formula; space group; case; functional; remark; result
FeSbSe; P21/c, No. 14; Co-on-Fe substitution (CoFe), sublattice concentration 1/12; optPBE-vdW; -; "total magnetic moment per cell 0.997 Bohr magnetons; maximum local spin moment 0.733 Bohr magnetons"
WIn6O12; R-3, No. 148; N-on-O substitution (NO) (4-fold site), 4.17% N doping; DFT-r2SCAN; -; "total magnetic moment per cell 1 Bohr magnetons; maximum local spin moment 0.590 Bohr magnetons"
Sr2OBr2; Ibam, No. 72; P-on-O substitution (PO), sublattice concentration 1/6; r²SCAN+D3(BJ); -; total magnetic moment per cell 1 Bohr magnetons
Mo2AgLaO8; I-4, No. 82; Zn-on-Ag substitution (ZnAg), sublattice concentration 1/4; DFT-r2SCAN; doubtful: the moment doesn't fit the electron count, so bands are partly filled on this k-mesh; "total magnetic moment per cell 0.557 Bohr magnetons; maximum local spin moment 0.104 Bohr magnetons"
ordered AlP0.125As0.625Sb0.25; Pm, No. 6; neutral vacant Sb site (VSb) (site 2 of 2), periodic cell with 64 atoms; mTASK; -; "total magnetic moment per cell 1 Bohr magnetons; maximum local spin moment 0.189 Bohr magnetons"
ZnGaInO4; R3m, No. 160; Rh-on-Zn substitution (RhZn), sublattice concentration 1/7; SOGGA; doubtful: the moment doesn't fit the electron count, so bands are partly filled on this k-mesh; "total magnetic moment per cell 1.222 Bohr magnetons; maximum local spin moment 0.946 Bohr magnetons"
VBiMnO5; P1, No. 1; Cr-on-Mn substitution (Cr_{Mn}), sublattice concentration 1/4; r²SCAN+rVV10; -; "total magnetic moment per cell 1 Bohr magnetons; maximum local spin moment 4.295 Bohr magnetons"
YMn3Al4O12; Im-3; Cd substituting for Mn, 1 in 6; DFT-PBEsol; "not the ground state; doubtful"; total magnetic moment per cell 19 Bohr magnetons
SnHgCu2Te4; I-42m, No. 121; Cr-on-Sn substitution (CrSn), sublattice concentration 1/4; r²SCAN+rVV10; doubtful: the moment doesn't fit the electron count, so bands are partly filled on this k-mesh; "total magnetic moment per cell 2.211 Bohr magnetons; maximum local spin moment 3.367 Bohr magnetons"
Ni8Sc3Mg; Cm, No. 8; Co-on-Ni substitution (CoNi) (site 1 of 4), sublattice concentration 1/24; DFT-HSE06; doubtful; total magnetic moment per cell 5.617 Bohr magnetons
CsCl-type AlFe; -; Hf-on-Fe substitution (HfFe), sublattice concentration 1/16; optB86b-vdW; doubtful; total magnetic moment per cell 7.245 Bohr magnetons
Rh2FeHf3; P4/mmm, No. 123; Ni-on-Rh substitution (NiRh), sublattice concentration 1/8; DFT-r2SCAN; doubtful; total magnetic moment per cell 4.15 Bohr magnetons
In2Ba3O5Se; P4/mmm, No. 123; Bi-on-Se substitution (BiSe), sublattice concentration 1/4; SOGGA; doubtful; total magnetic moment per cell 0.263 Bohr magnetons
Fe2MgP2O8; P1, No. 1; neutral vacant O site (VO) (site 7 of 8), periodic cell with 26 atoms; DFT-HSE06; -; "total magnetic moment per cell 16 Bohr magnetons; maximum local spin moment 3.431 Bohr magnetons"
Mn2TiS6; P-3m1, No. 164; neutral vacant S site (VS) (site 2 of 3), periodic cell with 36 atoms; DFT-r2SCAN; -; "total magnetic moment per cell 26 Bohr magnetons; maximum local spin moment 3.551 Bohr magnetons"
SiBiTe3; -; Sn substituting for Bi in a sheet, 1 in 6; DFT (LDA); doubtful; "total magnetic moment per cell 0.357 Bohr magnetons; maximum local spin moment 0.041 Bohr magnetons"
BPSe4; I-4, No. 82; neutral Se antisite on the B site (SeB), periodic cell with 30 atoms; DFT-r2SCAN; doubtful; "total magnetic moment per cell 0.999 Bohr magnetons; maximum local spin moment 0.243 Bohr magnetons"
Ni2InTaO6; R3; S substituting for O (site 1 of 2), 1 in 24; DFT-PBEsol; -; "total magnetic moment per cell 0.000 Bohr magnetons; maximum local spin moment 1.414 Bohr magnetons"
InGaF6; R-3; Si substituting for In, 1 in 4; optB88-vdW; doubtful; "total magnetic moment per cell 0.000 Bohr magnetons; maximum local spin moment 0.000 Bohr magnetons"
Mo3Zn2O8; P63mc, No. 186; Cr-on-Zn substitution (CrZn) (4-fold site), sublattice concentration 1/4; DFT (LDA); doubtful: the moment doesn't fit the electron count, so bands are partly filled on this k-mesh; "total magnetic moment per cell 3.522 Bohr magnetons; maximum local spin moment 2.679 Bohr magnetons"
VSrSi2O7; Cmcm, No. 63; N-on-O substitution (N_{O}) (site 4 of 4), sublattice concentration 1/28; WC; -; "total magnetic moment per cell 3 Bohr magnetons; maximum local spin moment 0.999 Bohr magnetons"
BaSrS2O8; P-3m1; Cl substituting for O (1-fold site), 1 in 24; DFT-PBEsol; -; "total magnetic moment per cell 1 Bohr magnetons; maximum local spin moment 0.269 Bohr magnetons"
Hf3La2O9; I23, No. 197; vanadium-on-Hf substitution, sublattice concentration 1/6; vdW-DF-cx; -; "total magnetic moment per cell 1 Bohr magnetons; maximum local spin moment 0.844 Bohr magnetons"
ordered In0.75Al0.25As0.875Sb0.125; P3m1, No. 156; Ge-on-As substitution (GeAs) (site 4 of 7), 14.3% Ge doping; DFT-HSE06; doubtful; "total magnetic moment per cell 0.246 Bohr magnetons; maximum local spin moment 0.082 Bohr magnetons"
AuCa2O2Br; R-3m, No. 166; neutral vacant Au site (VAu), periodic cell with 24 atoms; PBEsol+SOC; -; "total magnetic moment per cell 0.950 Bohr magnetons; maximum local spin moment 0.231 Bohr magnetons; largest magnitude of the atomic orbital moment μL 0.051 Bohr magnetons"
NbKO3; Pm, No. 6; Rh-on-Nb substitution (RhNb), sublattice concentration 1/6; PBEsol+SOC; -; "total magnetic moment per cell 1.977 Bohr magnetons; maximum local spin moment 0.901 Bohr magnetons; largest magnitude of the atomic orbital moment μL 0.090 Bohr magnetons"
RhNaRb2Br6; P-3m1, No. 164; neutral vacant Br site (VBr), periodic cell with 30 atoms; DFT-r2SCAN; -; "total magnetic moment per cell 1 Bohr magnetons; maximum local spin moment 0.740 Bohr magnetons"
rock salt CaO; -; Si-on-O substitution (SiO), sublattice concentration 1/16; DFT-PBEsol; -; "total magnetic moment per cell 2 Bohr magnetons; maximum local spin moment 0.841 Bohr magnetons"
BaCaCuBiO5; P4mm; La substituting for Ca, 1 in 4; DFT-HSE06; -; "total magnetic moment per cell 1 Bohr magnetons; maximum local spin moment 0.743 Bohr magnetons"
Al4Cu3AgTi4; Amm2, No. 38; neutral vacant Al site (VAl) (next to 1 Ag, 2 Al, 3 Cu and 6 Ti), periodic cell with 36 atoms; DFT-r2SCAN; doubtful; total magnetic moment per cell 16.37 Bohr magnetons
ZrLi2K2Te4; C222, No. 21; Sc-on-Zr substitution (ScZr), sublattice concentration 1/4; HISS; doubtful; total magnetic moment per cell 1 Bohr magnetons
KTeOF3; P21; Sb substituting for Te, 1 in 4; rev-vdW-DF2; -; "total magnetic moment per cell 1.002 Bohr magnetons; maximum local spin moment 0.269 Bohr magnetons"